Task: estimate the TASK result for interstitial C near SiO2 on the (0001) and (000-1) faces of 4H-SiC (1.0 Å into the amorphous SiO2 from interface 1, the Si face, (0001), of 4H-SiC against SiO2, bonded to 1 H + 1 O + 1 Si at charge +2, bonded to 1 O + 3 Si at charge -2) (remark: one site in one model; one charge is only metastable; includes a wider rearrangement of the stack; the defect moves or rebonds away from this site; the same calculation in HSE06 missed its lab check).
Answer: transition level above valence band of 4H-SiC (0/-1) 4.18 eV